| Crystal | Case | Functional | Remark | Result |
|---|---|---|---|---|
| a-InGaO (In:Ga = 1:1) | In atom (bonded to 5 O; to 6 O without the defect; 2.52 Å from the defect) at an O vacancy (charge +2; the missing O was bonded to 2 In and 1 Ga; nearest metals Ga at 2.5 Å, In at 2.5 Å, In at 2.6 Å, Ga at 2.7 Å and In at 3.4 Å) | LAK on r2SCAN geometries | such values missed their lab check, which had only other elements; a learned potential made the glass | ¹¹⁵In quadrupolar coupling constant C_Q 231 MHz |
| InGaZnO4 quenched into the amorphous state at 270 K ps⁻¹ | In atom (bonded to 5 O at 2.08 to 2.20 Å), melt-quench model no. 8, without defects | HSE06 on r2SCAN geometries | such values missed their lab check, which had only other elements; a learned potential made the glass | ¹¹⁵In quadrupolar coupling constant C_Q 275 MHz |
| amorphous In-Ga-Zn-O (In:Ga:Zn = 2:1:2) | In atom (bonded to 6 O; 2.65 Å from the defect) at an O vacancy holding one H (charge +1; as H on metal; the missing O was bonded to 1 In and 2 Ga; nearest metals Ga at 2.1 Å, Ga at 2.4 Å, In at 2.7 Å, Zn at 3.2 Å and Zn at 3.2 Å) | HSE06 on r2SCAN geometries | such values missed their lab check, which had only other elements; a learned potential made the glass | ¹¹⁵In quadrupolar coupling constant C_Q -277 MHz |
| a-InZnO (In:Zn = 5:1) | In atom (bonded to 5 O; 3.69 Å from the defect) at an O vacancy holding one H (charge +1; as H on metal; the missing O was bonded to 3 In and 1 Zn; nearest metals In at 2.0 Å, Zn at 2.5 Å, In at 2.6 Å, In at 2.8 Å and In at 3.0 Å) | LAK on r2SCAN geometries | such values missed their lab check, which had only other elements; a learned potential made the glass | ¹¹⁵In quadrupolar coupling constant C_Q 158 MHz |
| amorphous In-Ga-Zn-O (In:Ga:Zn = 4:1:1) | In atom (bonded to 6 O; to 5 O without the defect; 3.14 Å from the defect) at interstitial H (charge -1; as a hydroxyl; nearest metals Ga at 2.5 Å, In at 2.6 Å, In at 2.7 Å, Ga at 2.8 Å and In at 3.1 Å) | LAK on r2SCAN geometries | such values missed their lab check, which had only other elements; a learned potential made the glass; metals trap two of the electrons, and in HSE06 such forms are almost never as stable as charge +1; includes a lasting rearrangement of the glass; the sign means little, as η is near 1 | ¹¹⁵In quadrupolar coupling constant C_Q -165 MHz |
| amorphous In-Ga-Zn-O (In:Ga:Zn = 5:1:3) | In atom (bonded to 5 O; 4.00 Å from the defect) at an O vacancy holding one H (charge +1; as H on metal; the missing O was bonded to 2 In and 2 Zn; nearest metals Zn at 1.7 Å, In at 2.5 Å, In at 2.7 Å, Zn at 2.8 Å and Ga at 3.1 Å) | HSE06 on r2SCAN geometries | such values missed their lab check, which had only other elements; a learned potential made the glass; includes a lasting rearrangement of the glass | ¹¹⁵In quadrupolar coupling constant C_Q 125 MHz |
| amorphous-phase In2O3 | In atom (bonded to 5 O; to 6 O without the defect; 2.35 Å from the defect) at an O vacancy (charge 0; the missing O was bonded to 4 In; nearest metals In at 2.0 Å, In at 2.0 Å, In at 2.4 Å, In at 2.7 Å and In at 4.0 Å) | LAK on r2SCAN geometries | such values missed their lab check, which had only other elements; a learned potential made the glass; it may ionize in a larger cell; the sign means little, as η is near 1 | ¹¹⁵In quadrupolar coupling constant C_Q 224 MHz |
| a-InGaO (In:Ga = 3:1) | In atom (bonded to 6 O at 2.02 to 2.36 Å), melt-quench model no. 1, without defects | r²SCAN | such values missed their lab check, which had only other elements; a learned potential made the glass; the sign means little, as η is near 1 | ¹¹⁵In quadrupolar coupling constant C_Q 248 MHz; quadrupole asymmetry parameter η 0.92 |